DFT results

cubic yttrium sesquioxide [Ia-3, no. 206], Ge_Y-Hf_Y pair, charge 0, on the Y site with 6 O at 2.28 Å and the Y site with 6 O at 2.25 to 2.33 Å, atom: Ge with 3 O at 2.00 to 2.05 Å, part of the defect by PBEsol ΔSCF on r2SCAN geometries (remark: such values missed their lab check) => Ge 2p BE shift referenced to the germanium-on-yttrium defect with charge +1 -1.43 eV
coherent epitaxial Si0.5Ge0.5 film on Si(001), Ge atom (bonded to 2 Si at 2.38 to 2.39 Å and 2 Ge at 2.42 to 2.44 Å; 3.8 Å from the defect's centre; 2.1 Å into the Si0.5Ge0.5 from the interface) at a Ge vacancy (charge 0; 4.9 Å into the Si0.5Ge0.5 from the interface) in a stack by HSE06 ΔSCF (remark: atoms' shifts narrowly missed their lab check; one small model of the interface) => Ge 2p XPS peak shift towards higher binding energy from the mean peak position inside defect-free Si0.5Ge0.5 -0.08 eV
2H-aluminium nitride, Ge_Al-Ti_Al pair, charge -2, atom: Ge with 3 N at 1.99 to 2.10 Å and 1 Ti at 2.40 Å, part of the defect by PBEsol ΔSCF on r2SCAN geometries (remark: such values missed their lab check) => Ge 2p BE shift referenced to the germanium-on-aluminum defect with charge +1 -3.36 eV
monoclinic zirconium(IV) oxide, Ge_Zr-Ge_Zr pair, charge -2, atom: Ge with 3 O at 1.93 to 2.03 Å, part of the defect by PBEsol ΔSCF on r2SCAN geometries (remark: such values missed their lab check) => Ge 2p BE shift referenced to the germanium-on-zirconium defect with charge 0 -1.89 eV
coherent epitaxial Si0.75Ge0.25 film on Si(001), Ge atom (bonded to 4 Si at 2.39 to 2.40 Å; 3.8 Å from the defect's centre; 6.2 Å into the Si0.75Ge0.25 from the other interface) at a Ge vacancy (charge 0; 7.6 Å into the Si0.75Ge0.25 from the interface) in a stack by PBEsol ΔSCF on HSE06 geometries (remark: atoms' shifts narrowly missed their lab check; one small model of the interface) => Ge 2p XPS peak shift towards higher binding energy from the mean peak position inside defect-free Si0.75Ge0.25 -0.11 eV, initial-state (IS) core-level shift ΔE_IS of Ge 2p, with the mean binding energy inside the defect-free Si0.75Ge0.25 taken as zero -0.07 eV, screening part of ΔBE(Ge 2p) vs. avg. BE inside defect-free Si0.75Ge0.25 -0.04 eV
Ge(001) with an overlayer of HfO2, Ge atom (bonded to 1 P at 2.40 Å and 3 Ge at 2.44 to 2.47 Å; bonded to the added P; 1.9 Å into the Ge from the interface) at a Ge dangling bond (backed by two Ge and one O) with P in place of the Ge (charge 0; 0.3 Å into the Ge from the interface) in a stack by r2SCAN ΔSCF on HSE06 geometries (remark: atoms' shifts narrowly missed their lab check; one small model of the interface; includes a wider rearrangement of the stack) => Ge 2p CLS vs. the same atom with the defect absent 0.05 eV
rutile GeO2 [P42/mnm], Co on Ge's site, charge -1, atom: Ge with 6 O at 1.85 to 1.92 Å, 2.8 Å from the defect by r2SCAN ΔSCF (remark: such values missed their lab check) => Ge 2p core-level shift relative to the perfect crystal -0.55 eV, Ge 2p initial-state CLS vs. defect-free bulk -0.52 eV, final-state term of the Ge 2p CLS (referenced to the defect-free bulk) -0.03 eV
4H-carborundum, As_Si-Ge_Si pair, 4H polytype, charge +1, on the Si site with 4 C at 1.88 to 1.89 Å and the Si site with 4 C at 1.89 to 1.90 Å, atom: Ge with 4 C at 1.95 to 1.98 Å, part of the defect by PBEsol ΔSCF on r2SCAN geometries (remark: such values missed their lab check) => Ge 2p BE shift referenced to the germanium-on-silicon defect with charge 0 0.43 eV
zinc-blende SiGe [F-43m], Au on Si's site, an ordered alloy, charge -1, atom: Ge with 3 Si at 2.35 to 2.42 Å and 1 Au at 2.46 Å, 2.5 Å from the defect by r2SCAN ΔSCF (remark: such values missed their lab check; the ground state's spin is unsure; one k-point can split like atoms by about 0.3 eV; less sure, as charge may have moved towards the hole) => Ge 2p core-level shift relative to the perfect crystal -0.58 eV, final-state term of the Ge 2p CLS (referenced to the defect-free bulk) -0.24 eV